Calculated properties

Q: What does ωB97M(2) with measured sublimation enthalpies give for the reaction MoF5(g) + 5/2 chd(g) → Mo(s) + 5/2 C6H6(g) + 5 HF(g) (chd: 1,3-cyclohexadiene) (remark: the same calculation in ωB97M-V missed its lab check)?
A: The reaction enthalpy at 298 K is -1.07 eV.

Q: What does CCSD(T) with measured sublimation enthalpies and rev-vdW-DF2's formation energy of the solid give for the reaction Ti(N(CH3)2)3Cp(g) + 2/3 Si3H8(g) → TiSi2(s) + 3 CH3NCH2(g) + 5/2 C2H4(g) + 5/3 H2(g)?
A: The reaction enthalpy at 298 K is 3.06 eV.

Q: What does ωB97M-V with measured sublimation enthalpies and rev-vdW-DF2's formation energy of the solid give for TaI5(g) + 13/4 SiH2Cl2(g) → TaSi2(s) + 5/4 SiI4(g) + 13/2 HCl(g) (remark: this method missed its lab check)?
A: The reaction enthalpy at 298 K is 2.68 eV.

Q: What does ωB97M-V with measured sublimation enthalpies give for the reaction RuOF4(g) + 2 CH3CH2OH(g) → Ru(s) + 2 CH3CHO(g) + 1/2 O2(g) + 4 HF(g) (remark: this method missed its lab check)?
A: The reaction enthalpy at 298 K is -2.60 eV.

Task: estimate the ωB97M-V with measured sublimation enthalpies and rev-vdW-DF2's formation energy of the solid result for the reaction MoO2Cl2(g) + 5 SiH3N(CH3)2(g) → MoSi2(s) + 5 CH3NCH2(g) + SiCl2(g) + 2 SiO(g) + 10 H2(g) (remark: this method missed its lab check).
Answer: reaction enthalpy at 298 K 6.60 eV

Task: estimate the CCSD(T) with measured sublimation enthalpies and rev-vdW-DF2's formation energy of the solid result for the reaction Ti(C6H6)2(g) + 3 [Al(CH3)2Cl]2(g) + 9/2 H2(g) → Al3Ti(s) + 3 Al(CH3)Cl2(g) + 2 C6H6(g) + 9 CH4(g).
Answer: reaction enthalpy at 298 K -2.18 eV

Q: What does ωB97M(2) with measured sublimation enthalpies and rev-vdW-DF2's formation energy of the solid give for the reaction Co(CO)3(NO)(g) + 6 SiH2Cl2(g) → CoSi2(s) + 4 SiHCl3(g) + 3 CO(g) + 4 H2(g) + NO(g) (remark: the same calculation in ωB97M-V missed its lab check)?
A: The reaction enthalpy at 298 K is 2.34 eV.

Task: estimate the ωB97M(2) with measured sublimation enthalpies and rev-vdW-DF2's formation energy of the solid result for the reaction Ni(CH2CHCH2)2(g) + Si2H6(g) → NiSi2(s) + CH3CHCH2(g) + CH2CCH2(g) + 3 H2(g) (remark: the same calculation in ωB97M-V missed its lab check).
Answer: reaction enthalpy at 298 K -0.30 eV

Task: estimate the ωB97M(2) with measured sublimation enthalpies and rev-vdW-DF2's formation energy of the solid result for the reaction RhF6(g) + Al(CH3)3(g) + 3 H2(g) → RhAl(s) + 3 CH3(g) + 6 HF(g) (remark: the same calculation in ωB97M-V missed its lab check).
Answer: reaction enthalpy at 298 K -6.60 eV

Task: estimate the ωB97M(2) with measured sublimation enthalpies and rev-vdW-DF2's formation energy of the solid result for the reaction Ru(Me-amd)2(CO)2(g) + 6 Al(C2H5)3(g) → RuAl6(s) + 2 CH3CHNCH3(g) + 13 C2H4(g) + 6 C2H6(g) + 2 CO(g) + 2 NH3(g) (Me-amd: N,N'-dimethylacetamidinate) (remark: the same calculation in ωB97M-V missed its lab check).
Answer: reaction enthalpy at 298 K 4.90 eV

Task: estimate the ωB97M(2) with measured sublimation enthalpies result for the reaction Ir(C2H4)2Cp(g) + 37/2 O3(g) → Ir(s) + C2H4(g) + 7 CO2(g) + 37/2 O2(g) + 9/2 H2O(g) (remark: the same calculation in ωB97M-V missed its lab check).
Answer: reaction enthalpy at 298 K -74.47 eV

Task: estimate the ωB97M(2) with measured sublimation enthalpies result for the reaction RhCp(CO)2(g) + 19/4 H2O2(g) → Rh(s) + 3/4 CpH(g) + 13/4 CO2(g) + 5 H2O(g) (remark: the same calculation in ωB97M-V missed its lab check).
Answer: reaction enthalpy at 298 K -16.20 eV

Q: What does ωB97M-V with measured sublimation enthalpies and rev-vdW-DF2's formation energy of the solid give for the overall reaction Ta(CH3)3Cl2(g) + 3 Al(CH3)3(g) = Al3Ta(s) + 5 C2H6(g) + 2 CH3Cl(g) (remark: this method missed its lab check)?
A: The reaction enthalpy at 298 K is -2.11 eV.

Task: estimate the ωB97M-V with measured sublimation enthalpies and rev-vdW-DF2's formation energy of the solid result for the reaction 2 NiCp2(g) + 2 SiHCl3(g) + 2 H2(g) → Ni2Si(s) + SiCl4(g) + 4 CpH(g) + 2 HCl(g) (remark: this method missed its lab check).
Answer: reaction enthalpy at 298 K -1.66 eV

Task: estimate the ωB97M(2) with measured sublimation enthalpies and rev-vdW-DF2's formation energy of the solid result for the reaction Co(iPr-dad)2(g) + 3/2 Al(CH3)2Cl(g) → CoAl(s) + 1/2 AlCl3(g) + 23/6 CH3CHCH2(g) + 4 HCN(g) + 7/2 CH4(g) (iPr-dad: 1,4-diisopropyl-1,4-diazabutadiene) (remark: the same calculation in ωB97M-V missed its lab check).
Answer: reaction enthalpy at 298 K 3.53 eV

Task: estimate the ωB97M(2) with measured sublimation enthalpies and rev-vdW-DF2's formation energy of the solid result for the reaction Ru(acac)2(CO)2(g) + 1/2 Si2H6(g) → RuSi(s) + 2 CH3CHO(g) + 2 C2H4(g) + 4 CO(g) + 1/2 H2(g) (acac: acetylacetonate) (remark: the same calculation in ωB97M-V missed its lab check).
Answer: reaction enthalpy at 298 K 3.30 eV

Q: What does ωB97M(2) with measured sublimation enthalpies and rev-vdW-DF2's formation energy of the solid give for the reaction Cu(hfac)2(g) + 2 Al(C2H5)3(g) → CuAl2(s) + 3/2 CF3CHCHC(CF3)O(g) + 6 C2H4(g) + HCHO(g) + 3/2 CO(g) + 3 HF(g) (hfac: hexafluoroacetylacetonate) (remark: the same calculation in ωB97M-V missed its lab check)?
A: The reaction enthalpy at 298 K is 4.06 eV.

Q: What does CCSD(T) with measured sublimation enthalpies and rev-vdW-DF2's formation energy of the solid give for the reaction 2 TaI5(g) + 11 [Al(CH3)2Cl]2(g) → Ta2Al(s) + 10 Al(CH3)2I(g) + 11 Al(CH3)Cl2(g) + 13 CH3(g)?
A: The reaction enthalpy at 298 K is 32.66 eV.

Q: What does ωB97M-V with measured sublimation enthalpies and rev-vdW-DF2's formation energy of the solid give for the reaction RuCp2(g) + Al(CH3)3(g) + 1.265 H2(g) → RuAl(s) + 37/17 CpH(g) + 36/17 CH4(g) (remark: this method missed its lab check)?
A: The reaction enthalpy at 298 K is -1.81 eV.

Task: estimate the ωB97M(2) with measured sublimation enthalpies and rev-vdW-DF2's formation energy of the solid result for the reaction 3 Rh(Me-amd)(CO)2(g) + 4/3 Si3H8(g) → Rh3Si4(s) + 3/2 CH3CHNCH3(g) + 3/2 CH3NCCH2(g) + 3 HCN(g) + 6 CO(g) + 25/3 H2(g) (Me-amd: N,N'-dimethylacetamidinate) (remark: the same calculation in ωB97M-V missed its lab check).
Answer: reaction enthalpy at 298 K 2.34 eV

Q: What does ωB97M(2) with measured sublimation enthalpies and rev-vdW-DF2's formation energy of the solid give for the reaction 2 Ni(tmeda)Cl2(g) + 7 Al(CH3)3(g) → Ni2Al3(s) + 4 Al(CH3)2Cl(g) + 2 tmeda(g) + 13 CH3(g) (tmeda: tetramethylethylenediamine) (remark: the same calculation in ωB97M-V missed its lab check)?
A: The reaction enthalpy at 298 K is 17.80 eV.

Task: estimate the ωB97M(2) with measured sublimation enthalpies and rev-vdW-DF2's formation energy of the solid result for the reaction Ti(N(CH3)2)4(g) + 1/2 [Al(N(CH3)2)3]2(g) + 1/2 H2(g) → TiAl(s) + 4 HN(CH3)2(g) + 3 CH3NCH2(g) (remark: the same calculation in ωB97M-V missed its lab check).
Answer: reaction enthalpy at 298 K 5.90 eV